Calculated properties

Calculations on L12 FeNi3 [Pm-3m] with DFT-r2SCAN yield a maximum local magnetic moment of 3.19 μB, a J<sub>s</sub> of 1.43 T, an absolute spin polarisation at the Fermi level of 58 % and an energy by which FM order is favored over the best competing order of 101 meV per magnetic atom. Experimentally, it has an ordered moment of 2.97 μB (Cu3Au type, for Fe, ordered, neutron diffraction) and a saturation magnetisation of 1.265 T (300 K).
Calculations on orthorhombic Ti<sub>8</sub>VReOs<sub>2</sub>B<sub>12</sub> [Pmmm] with DFT-PBEsol yield an atomic volume of 10 Å3/atom.
Calculations on Fm-3m Pt(110) on Fm-3m Li2Te(110), fit 3 with r2SCAN+rVV10 (remark: this method failed a lab check: work of separation) yield a separation work of 1.88 J m-2.
With r2SCAN with HSE06 band edges, we obtain for the interface between Ba<sub>3</sub>Al and amorphous SiO<sub>2</sub> (remark: a learned potential made the glass; doubtful) a hole injection barrier of 6.44 eV.